[LDA] rhombohedral AsFMg₂ (R3m, #160): mean electron mass = 0.12 electron masses